Crystal; Symmetry; System; Functional; Remark; Result
am-SiO2 with a surface OH concentration of 4.1 per nm²; -; "O atom (in C4H8O; bonded to C, and to Si of the surface; accepting an H bond from O) of reacted butanal (inserted into a surface Si-O bond), coverage 0.69 per nm²"; r²SCAN on r²SCAN+rVV10 geometries; "one small patch, and a learned potential made the glass; the surface is metastable, as it has a lower form; other products may be lower"; "ground-state QTAIM charge of O -1.39 e; q_Bader(O) with the core hole (hole charge included) -0.79 e; number of electrons gained by the adsorbate on core-hole formation from Bader analysis, which overestimates the charge transfer 0.27"
monoclinic HfO2; P21/c; Si on Hf's site next to Si on Hf's site, charge 0, atom: O with 1 Si at 1.68 Å and 2 Hf at 2.33 to 2.53 Å, 1.7 Å from the defect; r²SCAN; -; "O Bader charge q (ground state) -1.52 e; Δq_Bader(O) relative to the pristine bulk -0.17 e"